r2SCAN+D3(BJ)-ATM gives Sb_Te (site 1 of 2) in Cu2ZnSiSTe3 (space group Cm) (1 out of 12) an energy of substitution of 0.96 eV.
LDA gives Ge_Mo in A15 Mo3Sn (1 out of 24) (remark: doubtful: it includes the strain energy of another functional's geometry) an energy of substitution of 1.31 eV.
r2SCAN+rVV10 gives Cd substituting for In in InCuHfSe3 (space group Cmcm) (1 in 6) (remark: doubtful: it includes the strain energy of another functional's geometry) an energy of substitution of 0.71 eV.
r²SCAN gives Y_Sc in Sc2HfN2 (space group R-3m) (1 out of 14) an energy of substitution of 0.60 eV.
LDA predicts that Al_Mg in Mg3La4 (space group Cmmm) (1 out of 12) (remark: doubtful: it includes the strain energy of another functional's geometry) has an energy of substitution of -0.50 eV.
GGA-PBEsol predicts that Pt_Pd in TaPd2 (space group Immm) (1 out of 18) has an energy of substitution of -0.51 eV.
r²SCAN gives Ni_Zn in zinc telluride (space group P6_422) (1 out of 12) an energy of substitution of 1.34 eV.
MACE-MPA-0 (machine-learned potential) predicts that Sb_Se (site 4 of 4) in BeZn3Se4 (space group R3m) (1 out of 16) has an energy of substitution of 2.53 eV.
r²SCAN gives P_Se (3-fold site) in LaCuSe2 (space group P2_1/c) (1 out of 16) an energy of substitution of 1.63 eV.
vdW-DF3-opt1 predicts that Sb substituting for Si in TaIrSi (space group Pnma) (1 in 8) (remark: doubtful: it includes the strain energy of another functional's geometry) has an energy of substitution of 2.78 eV.
LDA predicts that Ni_Al in Al6Ge5 (space group R-3c) (1 out of 24) (remark: doubtful: it includes the strain energy of another functional's geometry) has an energy of substitution of 0.77 eV.
rev-vdW-DF2 gives Te_Se (next to 1 Nb and 2 Zr) in a sheet of Zr2NbSe6 (1 out of 18) (remark: doubtful: it includes the strain energy of another functional's geometry) an energy of substitution of 0.74 eV.